Calculated properties

- amorphous InGaZnO₄ with a low mass density of 5.24 g cm⁻³, O atom (bonded to 1 Ga and 2 Zn at 1.82 to 2.07 Å), defect-free quenched configuration #6: r²SCAN (remark: such values missed their lab check; a learned potential made the glass) quadrupole coupling C_Q of ¹⁷O 4.56 MHz, field-gradient asymmetry η 0.22